DFT results

1. monoclinic TaNb₃CN (space group No. 8): r2SCAN mean distance from the Nb site to its 3 nearest neighbours 2.181 Å
2. tetragonal TaCo₂Ga (space group No. 139): r2SCAN lattice constant a 4.181 Å, lattice constant c 5.909 Å, density 11.85 g/cm³, mean distance to the nearest neighbour 2.560 Å, mean distance from Ta to its 8 nearest neighbours 2.560 Å
3. trigonal Ca₂SnTe₃ (space group No. 164): PBEsol formation energy -1.17 eV per atom
4. tetragonal CaAg₂GeSi (space group No. 107): r2SCAN resistivity at 300 K 10.2 μΩ cm
5. tetragonal BaCuPF (space group No. 129), with the lattice vectors of BaMnPF: r2SCAN (remark: without LO-TO splitting) highest zone-center phonon frequency 264 cm⁻¹
6. rhombohedral SrZnO₂ (strontium zincate) (space group No. 166): HSE06 (remark: without LO-TO splitting) highest zone-center phonon frequency 765 cm⁻¹
7. tetragonal Ga₂Se₃ (gallium sesquiselenide) (space group No. 109), -1.2% biaxial strain parallel to (001): GW (G₀W₀@r²SCAN) calculated smallest direct gap 3.206 eV [expt.: unstrained Ga2Se3 (α, sphalerite, F-43m): smallest direct gap = 2.1 eV]
8. tetragonal TiWCu (space group No. 129): PBEsol resistivity at 300 K 13.1 μΩ cm
9. tetragonal Ag₂BaSrSb₂ (space group No. 115), with the lattice vectors of Na₂BaSrSb₂: HSE06 calculated band gap 0.79 eV
10. cubic W₃Mo₅ (space group No. 229): PET-OMat-S (machine-learned potential) formation energy -0.01 eV per atom
11. tetragonal RuPt (space group No. 123): PBEsol (remark: without LO-TO splitting) highest zone-center phonon frequency 211 cm⁻¹
12. tetragonal Ga₅P₄Sb (space group No. 119): WC calculated smallest direct gap 0.656 eV
13. orthorhombic Mg₅SSe₄ (space group No. 71): r2SCAN lowest optical phonon at the zone centre (negative if imaginary) 95.35 cm⁻¹, mean lattice thermal conductivity at 300 K 6.227 W/(m K), mean lattice thermal conductivity at 300 K with a single isotope of each element 6.323 W/(m K)
14. trigonal SnGe₃Se₄ (space group No. 156): r²SCAN+rVV10 (remark: doubtful: it relaxed to a cell whose proportions differ from the given one's by over 8%) calculated band gap 0.20 eV
15. chalcopyrite CuBSe₂: r2SCAN lattice constant a 5.287 Å, lattice constant c 9.673 Å, density 5.708 g/cm³, mean distance to the nearest neighbour 2.162 Å, shortest distance from Cu to its first shell of neighbours 2.380 Å, longest distance from Cu to its first shell of neighbours 2.380 Å
16. IrAg2CuAl4 (space group P3m1), -0.8% uniaxial strain along [11-20]: r2SCAN volume 15.7 Å³ per atom
17. Hf6Al3CN2 (space group C2/m): r²SCAN-L density of states within about 0.4 eV of the Fermi level 0.310 states/eV per atom
18. tetragonal BaRu₂Sn₂ (space group No. 139): SevenNet-l3i5 (machine-learned potential) shear modulus (Hill average) 17.20 GPa, Young's modulus (Hill average) 48.14 GPa, elastic constant C11 117.9 GPa, elastic constant C12 76.70 GPa, elastic constant C13 61.53 GPa, elastic constant C33 93.97 GPa
19. rhombohedral NaRhSe₂ (space group No. 160): mBEEF calculated smallest direct gap 1.265 eV
20. cubic Ba₂ScAsO₆ (space group No. 225): r2SCAN (remark: doubtful) hole mass (harmonic mean over directions) 1.310 m_e
21. tetragonal BaBiO₂I (space group No. 107), sheared by +6.75% between the [100] and [001] axes: M08-HX calculated band gap 5.56 eV
22. hexagonal RbAuI₂ (space group No. 194): PET-OMAD-S (machine-learned potential) lowest optical phonon at the zone centre (negative if imaginary) 16.38 cm⁻¹
23. hexagonal LiMgSb (space group No. 186): PET-OMat-S+D3(BJ) (machine-learned potential) elastic constant C44 14.76 GPa, Poisson's ratio (Hill average) 0.328, longitudinal speed of sound in a polycrystal 3.830 km/s, transverse speed of sound in a polycrystal 1.936 km/s, elastic Debye temperature 227.9 K
24. hexagonal LiSrP (space group No. 194): HSE06 formation energy -1.08 eV per atom